DFT results

- LiOH in P4/nmm, sheet, 1L: PBE+D3(BJ) enthalpy of formation -1.55 eV/atom
- (11-20)-oriented InSc3N4 surface in R-3m, 8.1 Å thick: DFT (PBE) surface energy σ 2.32 J/m^2
- (11-20)-oriented AlGa2As3 surface in P3m1, 6.0 Å thick: PBE+D3(BJ) IP 5.10 eV
- galena (PbS) in Fm-3m, (001)-oriented surface, 9.0 Å thick: DFT (PBE) surface energy σ 0.24 J/m^2
- (010)-oriented Al2GeSiO7 surface in Cm, 3.9 Å thick: rigid-ion Morse (force field) surface energy σ 2.70 J/m^2
- Cu3SbSe4 in I-42m, Ge substituting for Sb, 1 in 4: DFT (PBE) substitutional energy -0.58 eV
- (111)-oriented bcc Fe surface in Im-3m, 7.4 Å thick: DFT (PBE) spin polarization ratio near the Fermi energy -8.34 %, largest atomic spin magnetic moment 2.791 μ_B
- PdSe2 in Pa-3, (100) surface, 6.3 Å film: DFT (PBEsol) mean nearest-neighbour distance 2.463 Å, film thickness (nucleus to nucleus) 4.631 Å, min. internuclear distance 2.438 Å
- LaB6 in Pm-3m, Ba substituting for La, 1 in 8: r2SCAN+D4 DOS within ~0.4 eV of E_F 0.124 states/eV per atom
- NbTa2Si6 in C222, substitutional Hf on the Nb site, on 1 of 4 sublattice sites: DFT (r2SCAN) DOS within ~0.4 eV of E_F 0.281 states/eV per atom
- MoWS2Se2 in Pm, neutral missing Mo atom (site 2 of 2), pure-element reservoirs, 24-atom supercell: r2SCAN+rVV10+SOC (remark: doubtful: it includes the strain energy of another functional's geometry) formation energy 5.76 eV
- (10-10)-oriented wurtzite CdS surface in P63mc, 3.6 Å thick: DFT (PBE) mean nearest-neighbour distance 2.478 Å, film thickness (nucleus to nucleus) 1.703 Å, min. internuclear distance 2.478 Å
- WSe2, substitutional Nb on the W site in a sheet, 8.33% Nb doping: DFT (PBEsol) vacuum work function 5.30 eV
- 2H-PbI2, sheet, 2 layers thick: HSE06@PBE IP 6.68 eV
- hexagonal LiZnSb in P63mc, (10-10) surface, 15.5 Å film: PET-MAD-S 1.6+D3(BJ) (machine-learned potential) surface energy σ 1.19 J/m^2
- SiGe in P1, neutral missing Si atom (site 4 of 4), periodic cell with 32 atoms: DFT (PBE) average outward breathing displacement of the defect's nearest neighbours -0.129 Å, largest displacement of a host atom 0.454 Å
- WMoTe4 in C2/m, sheet, 1 layer: HSE06@PBE electron affinity 3.26 eV
- MoGeSi in Cmmm, (010) surface, 8.1 Å film: DFT (PBE) mean nearest-neighbour distance 2.562 Å, film thickness (nucleus to nucleus) 7.169 Å, min. internuclear distance 2.423 Å
- Al2Ga5InP8 in I-4: revPBE+D3(BJ) (remark: doubtful: it includes the strain energy of another functional's geometry) ΔE_mix vs. I-42m In3AlP4 and I-42m Ga3AlP4 7.018 meV/atom
- BiSbTe3 in R3m, sheet, 2 layers thick: PBEsol+D3(BJ) computed electronic band gap 0.48 eV
- LiNaN2O6 in R-3, substitutional Zn on the Li site, on 1 of 4 sublattice sites: DFT (PBE) cell spin magnetic moment 0.958 μ_B, largest atomic spin magnetic moment 0.067 μ_B
- SnGeN2 in Ima2, (010) surface, 11.7 Å film: HSE06@PBE computed smallest valence-to-conduction band gap at the same k-point 1.707 eV
- Bi2Te3 in R-3m: HSE06@PBE computed electronic band gap 0.53 eV [observed: band gap 0.15 eV (0 K)]
- PtPBr in P3m1, sheet, 5 layers: DFT (LDA) computed smallest valence-to-conduction band gap at the same k-point 1.105 eV